- SrIrCoSi2 in I-4m2, #119, (100) slab, d_slab = 8.0 Å: r²SCAN surface energy 1.6 J/m2
- Cd2OSe in Cmc21, (100) surface, 9.3 Å film: PBEsol surface energy 0.5 J/m2
- BaSbAsO6 in P312, #149, (11-20) slab, d_slab = 7.7 Å: BEEF-vdW (remark: doubtful: it includes the strain energy of another functional's geometry) surface energy 0.9 J/m2
- Cd3SSeTe in P63mc, (10-10) surface, 3.8 Å film: PBEsol surface energy 0.2 J/m2
- TiRuFeAl in F-43m, #216, (110) slab, d_slab = 8.4 Å: MACE-MPA-0 (machine-learned potential) surface energy 2.2 J/m2
- CaAuInGa in C2/m, #12, (100) slab, d_slab = 10.4 Å: r²SCAN surface energy 0.8 J/m2
- BaSc4Al5 in P4/mmm, (110) surface, 9.8 Å film: PBEsol surface energy 1.1 J/m2
- Ti4NbCN4 in I4/mmm, (110) surface, 8.5 Å film: r²SCAN surface energy 1.5 J/m2
- La3Bi2Te in P-3m1, #164, (11-20) slab, d_slab = 4.6 Å: HSE06 (remark: doubtful: it includes the strain energy of another functional's geometry) surface energy 0.8 J/m2
- AgCrTe2 in R-3m, #166, (11-20) slab, d_slab = 7.9 Å: HSE06 (remark: doubtful: it includes the strain energy of another functional's geometry) surface energy 0.4 J/m2
- IrPt2 in P-3m1, (10-10) surface, 21.5 Å film: LDA (remark: doubtful: it includes the strain energy of another functional's geometry) surface energy 2.5 J/m2
- Rb2PtTe2 in Immm, #71, (100) slab, d_slab = 10.0 Å: HSE06 (remark: doubtful: it includes the strain energy of another functional's geometry) surface energy 0.7 J/m2
- RhCu2Al3 in P-3m1, #164, (11-20) slab, d_slab = 4.2 Å: PBEsol surface energy 1.5 J/m2
- HfNbCoSi2 in C2/m, #12, (010) slab, d_slab = 3.8 Å: PBEsol surface energy 2.6 J/m2
- Rh4InSn6 in I-42m, (100) surface, 10.3 Å film: WC (remark: doubtful: it includes the strain energy of another functional's geometry) surface energy 1.3 J/m2
- ScGeO in P4/nmm, #129, (100) slab, d_slab = 7.4 Å: MACE-MPA-0 (machine-learned potential) surface energy 0.8 J/m2
- Zr3Ni2Si4 in C2/m, #12, (110) slab, d_slab = 10.8 Å: HSE12s (remark: doubtful: it includes the strain energy of another functional's geometry) surface energy 2.0 J/m2
- YLuS3 in Cmcm, #63, (110) slab, d_slab = 3.6 Å: r²SCAN+rVV10 surface energy 1.1 J/m2
- Pb2CdTe3 in P-3m1, (10-10) surface, 11.6 Å film: PBEsol surface energy 0.4 J/m2
- YNiSiN in P4/nmm, #129, (100) slab, d_slab = 7.2 Å: PBEsol surface energy 1.9 J/m2
- HfPtNiIn in F-43m, #216, (110) slab, d_slab = 4.5 Å: PBEsol surface energy 1.5 J/m2
- ScHfRhCo in F-43m, (110) surface, 6.7 Å film: PBEsol surface energy 1.8 J/m2
- Sc2CoSiGe in C2/m, #12, (010) slab, d_slab = 7.8 Å: MACE-MPA-0 (machine-learned potential) surface energy 1.8 J/m2
- Pt2NiCuAl6 in Cm, #8, (010) slab, d_slab = 6.2 Å: r²SCAN surface energy 1.6 J/m2